{"compound": "Sc3FeC4/3C-SiC (100) Schottky contact", "method": "r2SCAN with HSE06 band edges", "remark": "this method failed its lab check", "electron injection barrier [eV]": 0.18, "hole injection barrier [eV]": 2.04}
{"compound": "LaOs2 on ZnO(10-10)", "method": "DFT (r2SCAN)", "interfacial energy [J/m2]": -3.17}
{"compound": "P-6m2 MoP(10-11) on Fm-3m TmN(100)", "method": "r2SCAN+rVV10", "minimum interfacial distance [Å]": 2.15, "interface dipole [eV]": 1.17}
{"compound": "TiZn2/GaN (0001) Schottky contact", "method": "r2SCAN with HSE06 band edges", "remark": "this method failed its lab check", "electron injection barrier [eV]": 0.40, "hole injection barrier [eV]": 2.75}
{"compound": "cubic CaSe (100) with a hexagonal SrAs (10-10) overlayer", "method": "r2SCAN+rVV10 with HSE06 band edges", "band offset VBM(SrAs) − VBM(CaSe) [eV]": 1.34, "band offset CBM(SrAs) − CBM(CaSe) [eV]": -0.93}
{"compound": "ML GaSe on an AuAl2 (111) electrode", "method": "r2SCAN+rVV10", "work of separation without relaxation [J/m2]": 0.377, "interface distance d [Å]": 2.845, "contact work function [eV]": 4.410, "vacuum level (VL) shift due to the added sheet [eV]": -0.351}
{"compound": "ML PdSe2 on a Sb (0001) electrode", "method": "r2SCAN+rVV10", "work of separation without relaxation [J/m2]": 0.308, "interface distance d [Å]": 2.983, "contact work function [eV]": 4.422, "vacuum level (VL) shift due to the added sheet [eV]": 0.151}
{"compound": "tetragonal MoO2 (100)/orthorhombic SiB3 (010) junction", "method": "r2SCAN+rVV10", "minimum interfacial distance [Å]": 1.48, "interface dipole [eV]": 0.77}
{"compound": "Si(110)/TiSi(010) heterointerface with B atoms occupying Si sites", "system": "1.59×10¹⁴/cm²", "method": "hybrid DFT (HSE06)", "remark": "the contact is strongly strained; the reference site may not be converged; an idealized interface; the same calculation in r2SCAN failed its lab check", "dopant segregation energy (interface minus Si bulk) [eV]": -1.48, "interfacial segregation energy relative to bulk TiSi [eV]": -0.57, "E(impurity in TiSi) − E(impurity in Si) [eV]": -0.92}
{"compound": "F-43m SiGe(110) on F-43m HoNiSb(110)", "method": "r2SCAN+rVV10", "W_sep [J/m2]": 2.05, "minimum interfacial distance [Å]": 2.26}
{"compound": "orthorhombic Mo2C (010)/rhombohedral Ni3Se2 (11-20) junction", "method": "r2SCAN+rVV10", "W_sep [J/m2]": 3.78, "minimum interfacial distance [Å]": 1.89, "Φ(Mo2C) − Φ(Ni3Se2) [eV]": -0.30}
{"compound": "Ti(F) alloy at 900 K", "method": "DFT (r2SCAN)", "grain-boundary segregation free energy ΔG_seg [eV]": -0.166, "E_seg at the most stable site [eV]": -0.149, "volume change per solute atom [Å^3]": 6.134}
{"compound": "Lu/SiGe (110) Schottky contact", "method": "DFT (r2SCAN)", "interfacial energy [J/m2]": -2.49}
{"compound": "largely disordered Cd/a-Al2O3 stack, interfacial oxygen 4.5 nm⁻²", "method": "DFT (r2SCAN)", "remark": "a learned potential made the glass", "vacuum work function of the separated metal slab [eV]": 4.785}
{"compound": "Ni/a-SiO2 stack", "method": "r2SCAN with HSE06 band edges", "remark": "a learned potential made the glass; doubtful", "hole injection barrier [eV]": 4.70}
{"compound": "crystalline NiRh/a-HfO2 stack, interfacial oxygen 2 nm⁻²", "method": "DFT (r2SCAN)", "remark": "a learned potential made the glass; this method failed its lab check", "effective work function [eV]": 5.135}